First-principles data

Li2Cu2TiS4(001) surface [I-42m, No. 121], 22.5 Å thick film / r2SCAN+rVV10 / electron affinity (EA) 2.0 eV
Fe3Pd3PtNi2 [Cm, No. 8] / GGA-PBEsol / DOS within ~0.4 eV of E_F 0.921 states/eV per atom / spin polarization P close to the Fermi level -49.11 % / maximum spin magnetic moment on a single atom 3.019 Bohr magnetons / mixing enthalpy with respect to C2/m Fe3Pt4Ni2 and C2/m Fe3Pd4Ni2 1.349 meV per atom
VW3Cr4 [P4/mmm, No. 123] / BEEF-vdW (remark: doubtful: it includes the strain energy of another functional's geometry) / enthalpy of formation 0.0 eV/atom
B5P2AsSb2(100) surface [C2, No. 5], 15.3 Å thick film / PET-MAD-S 1.6 (machine-learned potential) / specific surface energy 2.0 J m-2